Simulation summary

[r2SCAN with spin–orbit coupling] tetragonal SrYbH2Cl2 [P4mm]: spin splitting of the valence band = 18 meV, spin-splitting energy ΔE (CB) = 7 meV, SOC-induced spin-splitting parameter α (conduction band) = 0.17 eV Å
[r2SCAN with spin–orbit coupling] monoclinic LiInMo2O8 [C2/c]: spin splitting of the valence band = 0.00 meV, spin-splitting parameter α of the valence band = 0.00 eV Å, spin-splitting energy ΔE (CB) = 0.00 meV, SOC-induced spin-splitting parameter α (conduction band) = 0.00 eV Å